r2SCAN with HSE06 band edges gives V on Ti's site in TiGe2O6 (space group C2/c) (in the growth that favours it most) (remark: further charges may be stable) a formation energy (E_F = E_g/2) of 0.34 eV.

DFT (r2SCAN) predicts that the (101) surface of Ba3AlO5 (space group No. 140) (top layer O, then Ba) has a work function φ of 4.0 eV.

r2SCAN+rVV10 predicts that CoPdTe4 (space group No. 12) has a layer thickness d (between outermost atomic centres) of 2.99 angstrom, a bulk interlayer spacing of 5.31 angstrom and a shortest interlayer contact distance d_min of 3.39 angstrom.

r2SCAN with HSE06 band edges predicts that a Va_P center in MgP2 (space group No. 96) (8b (0.02 0.02 0.63), allowed μ_i giving the lowest defect E_form) has a charge-state +1 formation energy (E_F at the VB maximum) of 1.08 eV, a charge-state 0 formation energy (E_F at the VB maximum) of 2.21 eV and a charge-state -1 formation energy (E_F at the VB maximum) of 3.48 eV.

hybrid DFT (HSE06) predicts that the (001) surface of low-temperature monoclinic BaBiO3 (space group No. 14) (top layer 2 O, then 2 Bi, from the bulk band edges) has an electron affinity (EA) of 4.0 eV.

hybrid DFT (HSE06) predicts that the (001) surface of alpha-Bi2Mo3O12 (top layer O, then Bi (out of BiO), O (out of BiO), O, MoO2 and O, from the bulk band edges) has an electron affinity (EA) of 3.9 eV.

DFT (r2SCAN) gives the (221) surface of Mn5Fe3 (space group No. 65) (top layer Mn5Fe3, then Mn5Fe3) a Fe surface-atom displacement along the outward normal, referenced to the slab center of -0.08 angstrom.

DFT (r2SCAN) gives the (100) surface of ErMoB4 (space group No. 55) (top layer B (out of ErMoB), then B, ErMo (out of ErMoB) and B) a work function φ of 4.4 eV.

hybrid DFT (HSE06) gives an Al_Ti center in rutile TiO2 (space group No. 136) (remark: sensitive to the host's soft mode; shallow levels aren't counted) a most positive stable charge state of 1 e and a lowest stable charge state of -1 e.

r2SCAN with HSE06 band edges predicts that F on O's site in Y2Mo4O15 (space group P21/c) (site 4e at 0.28 0.65 0.08, in the growth that favours it most) has a charge-state +1 formation energy (E_F at the VB maximum) of -1.90 eV and a charge-state 0 formation energy (E_F at the VB maximum) of 2.03 eV.

r2SCAN with HSE06 band edges predicts that an O_F center in BaTiF6 (space group No. 166) has an unpaired-electron count n_unp at a net charge of +3 of 0.00, an unpaired-electron count n_unp at a net charge of +2 of 1, an unpaired-electron count n_unp at a net charge of +1 of 0.00, an unpaired-electron count n_unp at a net charge of 0 of 1 and an unpaired-electron count n_unp at a net charge of -1 of 0.00.

DFT (r2SCAN) gives the Ga_Hf–Y_Hf center in ordered Hf0.5Zr0.5O2 (space group No. 7) (alloy with ordered site occupancy) (remark: some electrons of Ga_Hf–Y_Hf(-4) may be the host's own; the host may rearrange around Ga_Hf–Y_Hf(-4)) an ε(-4/-2) − E_v of 4.68 eV.